Simulation summary

PBEsol run on C (Fd-3m), +3% biaxial strain in the (001) plane, other dimensions held finished: energy relative to the unstrained cell = 35.85 meV/atom, mean in-plane stress, positive in tension = 32.16 GPa
r2SCAN run on NbTaHf6C8 (C2/m), biaxially strained by -3% in the (001) plane finished: density of states within about 0.4 eV of the Fermi level = 0.201 states/eV per atom, mean in-plane stress, positive in tension = -20.21 GPa
MACE-MPA-0 (machine-learned potential) run on Nb2YLaO8 (C2), -0.5% [010] uniaxial strain finished: volume = 13.5 Å³ per atom
r2SCAN run on TaRuO4 (Pmmm) (remark: doubtful: the average over energy may be far from the value at the Fermi level itself, and can even change the other way) finished: density of states within about 0.4 eV of the Fermi level = 0.530 states/eV per atom